Calculations on NbWMo3 (space group I4mm) with PET-MAD-S 1.6 (machine-learned potential) yield an average volume per atom of 16.2 Å³ per atom. Calculations on BaPbHfZrO6 (space group F-43m) with SevenNet-l3i5 (machine-learned potential) yield an average volume per atom of 14.9 Å³ per atom. With r²SCAN+rVV10, we obtain for La2RhSn4 (space group Amm2) an average volume per atom of 26.6 Å³ per atom. Calculations on Ta2WB6 (space group R-3m) with WC yield an average volume per atom of 9.0 Å³ per atom. With DFT (PBEsol), we obtain for Mg8Au3Bi2 (space group Cmmm) an average volume per atom of 22.8 Å³ per atom. With PET-OMat-S (machine-learned potential), we obtain for Pd3Te2 (space group R32) an average volume per atom of 21.9 Å³ per atom. Calculations on LaCuAuGe2 (space group I-4m2) with r2SCAN meta-GGA yield an average volume per atom of 19.5 Å³ per atom. With r2SCAN meta-GGA, we obtain for Cs2GeCl5I (space group I4mm) an average volume per atom of 33.2 Å³ per atom. Calculations on Sr2SbBr (space group I4_1/amd) with PET-MAD-S 1.6 (machine-learned potential) yield an average volume per atom of 36.7 Å³ per atom. With r²SCAN+D3(BJ), we obtain for SnWMoSeS5 (space group Cm) an average volume per atom of 20.2 Å³ per atom. Calculations on CaNiSi2 (space group Cmcm) with PET-OMat-S (machine-learned potential) yield an average volume per atom of 17.5 Å³ per atom. Calculations on LaFI2 (space group P6_3/mmc) with r²SCAN+D3(BJ) yield an average volume per atom of 31.3 Å³ per atom. Calculations on Ca9In4 (space group I4/m) with PET-OMat-S (machine-learned potential) yield an average volume per atom of 33.3 Å³ per atom. Calculations on Sc2Zr2O7 (space group C2/m) with rigid-ion Morse (force field) yield an average volume per atom of 15.1 Å³ per atom. Calculations on SrTaF7 (space group P21/m) with HSE06 hybrid DFT yield an average volume per atom of 13.5 Å³ per atom. With PET-MAD-S 1.6 (machine-learned potential), we obtain for YAu4Zn3 (space group R-3m) an average volume per atom of 17.9 Å³ per atom.